Calculated properties

Formula, Symmetry, Method, L*, Colour parameter a*, b*, C* (CIELAB color)
Sc4SnSbN2, #187, r2SCAN meta-GGA, 78, 0.00, 6, 6
Ir3Se8, R-3, r2SCAN meta-GGA, 73, -2, 0.00, 2
La3BiNSe, P21/m, r2SCAN+rVV10, 62, 0.00, -1, 1
Mg2Pt3Al2, #166, r2SCAN meta-GGA, 84, -3, 8, 9